DFT results

compound, system, theory, shortest adsorbate–surface S–Ni distance [Å]
S atom adsorbed on bare NiAl(110), coverage 1.08 per nm², RPBE, 2.29